compound & space group & case & theory & remark & result \\
\hline
La$_{3}$Zn$_{2}$In$_{4}$ & C2/m, monoclinic & - & SevenNet-0 (machine-learned potential) & - & mean atomic volume 27 Å3/atom \\
Hg2GeSiAs4 & Fmm2 & - & MVS & - & electronic DOS in a window of about ±0.2 eV centered on the Fermi energy 0.032 states/eV per atom \\
HgN$_{4}$H$_{8}$Cl$_{2}$ & C2/m, monoclinic & - & DD-r2SCANH & - & calculated smallest valence-to-conduction band gap at the same k-point 6.046 eV; median photon energy of the optical transitions 12.87 eV \\
ordered Mg$_{0.5}$Hg$_{0.5}$S & P3m1, trigonal & pressurized to 2 GPa & HSE06@PBE & - & calculated band gap 1.8 eV \\
Hg$_{3}$Be$_{2}$Te$_{5}$ & R$\bar{3}$m, rhombohedral & - & PBEsol & doubtful: the k-mesh, or the interpolation on it, may be too coarse & electronic DOS in a window of about ±0.2 eV centered on the Fermi energy 0.545 states/eV per atom \\
Mn$_{2}$Pd$_{3}$Ag$_{4}$Au$_{2}$ & C2/m, monoclinic & FM ordering & r2SCAN & - & mean atomic volume 16 Å3/atom \\
Ca$_{2}$Sc$_{3}$Se$_{6}$ & C2/m, monoclinic & - & HISS & - & calculated band gap 0.0 eV \\
C$_{7}$H$_{8}$N$_{4}$S & P2$_{1}$, monoclinic & pressurized to 2 GPa & DD-RSH-CAM & - & calculated band gap 4.6 eV \\
Sr$_{5}$Bi$_{2}$OTe & P4/mmm, tetragonal & - & r2SCAN & - & bulk modulus B$_{0}$ 39 GPa \\
GeSnS$_{2}$Te$_{2}$ & P$\bar{3}$m1, trigonal & in the unit cell of HfSnS$_{2}$Te$_{2}$ & HSE06+D3(BJ) & - & electronic DOS in a window of about ±0.2 eV centered on the Fermi energy 0.227 states/eV per atom \\
CdCoO$_{2}$ & P4/mmm, tetragonal & - & r2SCAN & - & formation energy from the elements -1.0 eV/atom \\
PbHgZn$_{2}$Te$_{4}$ & P3m1, trigonal & - & HSE06 & - & mean atomic volume 35 Å3/atom \\